DFT results

At the DFT (PBEsol) level, Mn4/Ir(111) (most stable cluster geometry obtained, surface reaction not included) (remark: the same calculation in r2SCAN+rVV10 missed its lab check) shows an energy gain per atom on clustering of isolated adatoms (positive if clustering is favourable) of 0.10 eV, an E_detach (one atom to an isolated adatom) of 0.12 eV, an E_b/n relative to isolated gas-phase atoms (positive = bound) of 4.29 eV and an energy required to break up into separate 2- and 2-atom clusters on the surface of 0.36 eV.

At the HSE06+D3(BJ)//r2SCAN+rVV10 level, the clean GaAs(110) surface with an adsorbed Mg_4 cluster (most stable cluster geometry obtained, surface reaction not included) (remark: the same calculation in r2SCAN+rVV10 missed its lab check; a larger cell may hold a lower, longer shape; the flat form isn't level) shows an energy gain per atom on clustering of isolated adatoms (positive if clustering is favourable) of 0.01 eV, an E_b/n relative to isolated gas-phase atoms (positive = bound) of 1.62 eV and an energy required to break up into separate 2- and 2-atom clusters on the surface of 0.61 eV.

According to rev-vdW-DF2, a 6-atom Co cluster on α-cristobalite SiO2(101) with 4.9 Cl per nm² (lowest form found, unreacted with the surface) (remark: the same calculation in r2SCAN+rVV10 missed its lab check; an atom lies within the surface; includes the cost of raising sunken adatoms to the surface; rests on an intact structure that is metastable against reacting with the surface) has an energy gain per atom on clustering of isolated adatoms (positive if clustering is favourable) of 1.87 eV and an E_detach (one atom to an isolated adatom) of 3.44 eV.

According to rev-vdW-DF2, a 5-atom Sb nanocluster on β-Si₃N₄(101̄0) whose surface holds 4.5 NH₂ and 4.5 NH per nm² (most stable cluster geometry obtained, surface reaction not included) (remark: the same calculation in r2SCAN+rVV10 missed its lab check) has an energy gain per atom on clustering of isolated adatoms (positive if clustering is favourable) of 1.85 eV, an E_detach (one atom to an isolated adatom) of 1.18 eV, an E_b/n relative to isolated gas-phase atoms (positive = bound) of 2.42 eV and an energy required to break up into separate 3- and 2-atom clusters on the surface of 1.21 eV.

According to RPBE, the clean RuAl(110) surface with an adsorbed Au_2 cluster (most stable cluster geometry obtained, surface reaction not included) (remark: the same calculation in r2SCAN+rVV10 missed its lab check) has an energy gain per atom on clustering of isolated adatoms (positive if clustering is favourable) of 0.03 eV, an E_detach (one atom to an isolated adatom) of 0.06 eV, a formation energy per metal atom (reference: bulk metal) of -0.26 eV and an E_b/n relative to isolated gas-phase atoms (positive = bound) of 2.71 eV.

At the RPBE level, a 2-atom Pt cluster on bare TiC(100) (lowest form found, unreacted with the surface) (remark: the same calculation in r2SCAN+rVV10 missed its lab check) shows an energy gain per atom on clustering of isolated adatoms (positive if clustering is favourable) of 0.22 eV, an E_detach (one atom to an isolated adatom) of 0.43 eV, a formation energy per metal atom (reference: bulk metal) of 0.68 eV and an E_b/n relative to isolated gas-phase atoms (positive = bound) of 4.15 eV.

According to r2SCAN+rVV10, the clean NiAl(110) surface with an adsorbed Fe_6 cluster (most stable cluster geometry obtained, surface reaction not included) (remark: this method missed its lab check) has an energy gain per atom on clustering of isolated adatoms (positive if clustering is favourable) of 0.34 eV, an E_detach (one atom to an isolated adatom) of 0.58 eV, a formation energy per metal atom (reference: bulk metal) of 0.99 eV, an E_b/n relative to isolated gas-phase atoms (positive = bound) of 3.89 eV, an energy required to break up into separate 4- and 2-atom clusters on the surface of 1.05 eV and an energy required to break up into separate 3- and 3-atom clusters on the surface of 0.98 eV.

At the r2SCAN+rVV10 level, In_6 cluster on monolayer MoTe₂ (most stable cluster geometry obtained, surface reaction not included) (remark: this method missed its lab check) shows an energy gain per atom on clustering of isolated adatoms (positive if clustering is favourable) of 0.56 eV, an E_detach (one atom to an isolated adatom) of 0.89 eV, an E_b/n relative to isolated gas-phase atoms (positive = bound) of 1.87 eV, an energy required to break up into separate 4- and 2-atom clusters on the surface of 1.25 eV and an energy required to break up into separate 3- and 3-atom clusters on the surface of 1.85 eV.

At the DFT (PBEsol) level, W5 cluster adsorbed on the clean (1̄11) surface of monoclinic ZrO₂ (most stable cluster geometry obtained, surface reaction not included) (remark: the same calculation in r2SCAN+rVV10 missed its lab check; rests on an intact structure that is metastable against reacting with the surface) shows an energy gain per atom on clustering of isolated adatoms (positive if clustering is favourable) of 2.84 eV, an E_detach (one atom to an isolated adatom) of 3.92 eV, a formation energy per metal atom (reference: bulk metal) of 2.91 eV, an E_b/n relative to isolated gas-phase atoms (positive = bound) of 6.23 eV and an energy required to break up into separate 3- and 2-atom clusters on the surface of 4.79 eV.

At the rev-vdW-DF2 level, a 3-atom Rh cluster on bare Si(100), with buckled dimers (p(2×2)) (lowest form found, including any reaction with the surface) (remark: the same calculation in r2SCAN+rVV10 missed its lab check; an atom lies within the surface; the lowest form lies wholly beneath the top layer; it reacts with the surface, and a lower structure may well be missing) shows an energy gain per atom on clustering of isolated adatoms (positive if clustering is favourable) of 0.92 eV and a formation energy per metal atom (reference: bulk metal) of -0.39 eV.

At the r2SCAN+rVV10 level, Fe cluster with 5 atoms on a free-standing MoS₂ single layer containing V_S at one in 16 top S sites (most stable cluster geometry obtained, surface reaction not included) (remark: this method missed its lab check; each separated part has a vacancy of its own) shows an energy gain per atom on clustering of isolated adatoms (positive if clustering is favourable) of -0.32 eV.

At the DFT (PBEsol) level, a 5-atom indium cluster on the bare (110) surface of rutile TiO₂ (most stable cluster geometry obtained, surface reaction not included) (remark: the same calculation in r2SCAN+rVV10 missed its lab check; a larger cell may hold a lower, longer shape; depends on the slab's thickness) shows an energy gain per atom on clustering of isolated adatoms (positive if clustering is favourable) of -0.41 eV, an E_detach (one atom to an isolated adatom) of -0.59 eV, an E_b/n relative to isolated gas-phase atoms (positive = bound) of 2.27 eV and an energy required to break up into separate 3- and 2-atom clusters on the surface of -0.82 eV.